At the r2SCAN+rVV10 level, the etch step (*N)SiF3 + COF2(g) → *N(COF) + SiF4(g) (COF2 breaking the last Si-N back bond; once the site has reacted with 2 HF; the site also has a dative bond) on (0001) surface of β-Si3N4 terminated by NH2 (6.0 nm⁻²) and NH (6.0 nm⁻²) (supercell cross-section 1.50 nm²) (remark: this method missed its lab check on barriers; a higher saddle may lie on the way; a lower path may exist; other bonds change too; the by-product is still bonded; the reference surface relaxed to a lower form; the saddle covers only a later part of the step; the saddle covers only part of the step) shows a backward activation energy Ea,b (adsorbed products as reference) of 3.12 eV.

At the rev-vdW-DF2//r2SCAN+rVV10 level, the reaction O-Ni(acac)* + H2O → O-Ni(OH)* + Hacac (co-reactant's ligand exchange; following O-H* + Ni(acac)2 → O-Ni(acac)* + Hacac; the grafted Ni is bonded to one O and one OH of the surface) on α-cristobalite SiO2(101) with 4.9 single silanols per nm² (1.63 nm² cell) (remark: not checked against measurements) shows an adsorption energy of the reactant before it reacts (negative values mean binding) of -0.65 eV, a reaction energy from separated reactants to separated products of 1.40 eV and an energy of reaction from isolated reactants to isolated products, at the best site identified of 0.81 eV.